{"formula": "WPt5Zn4 (110) surface", "sg": "P4/mmm", "case": "thickness t = 5.9 Å", "xc": "r2SCAN+rVV10", "work function [eV]": 4.9}
{"formula": "SrPt2InSb (010) surface", "sg": "P21/m", "case": "thickness t = 6.8 Å", "xc": "r²SCAN", "work function [eV]": 3.8}
{"formula": "RbAgInCl6 (100) surface", "sg": "C2", "case": "thickness t = 10.4 Å", "xc": "r2SCAN+D3(BJ)-ATM", "work function [eV]": 6.6}
{"formula": "MgHf2Zr (110) surface", "sg": "P4mm", "case": "thickness t = 4.4 Å", "xc": "HSE06", "work function [eV]": 3.7}
{"formula": "VNi2Ga (110) surface", "sg": "P4/mmm", "case": "thickness t = 7.4 Å", "xc": "r²SCAN", "work function [eV]": 4.6}
{"formula": "LaFe2PN (100) surface", "sg": "Cmcm", "case": "thickness t = 3.7 Å", "xc": "SOGGA", "work function [eV]": 3.3}
{"formula": "Cu2AsSe2S (010) surface", "sg": "Cmc21", "case": "thickness t = 11.0 Å", "xc": "r2SCAN+rVV10", "work function [eV]": 5.6}
{"formula": "BaAg2Sb2", "sg": "P4/nmm", "case": "(110) surface, 4.8 Å film", "xc": "PBEsol", "work function [eV]": 3.9}
{"formula": "Hf2NiCu3Ga2 (11-20) surface", "sg": "P3m1", "case": "thickness t = 8.2 Å", "xc": "HSE06", "work function [eV]": 4.5}
{"formula": "Y2Pt6Al", "case": "slab model of the (001) surface, slab thickness of about 12 Å, indexed in the ordered cell, Pt atoms nearest the surface replaced with Pd", "xc": "AM05", "work function [eV]": 4.2}
{"formula": "Sr2CuSi", "sg": "R3m", "case": "(11-20) surface, 4.2 Å film", "xc": "r2SCAN+SOC", "work function [eV]": 2.7}
{"formula": "YScCu2", "sg": "P4/mmm", "case": "(110) surface, 9.4 Å film", "xc": "LDA", "work function [eV]": 2.8}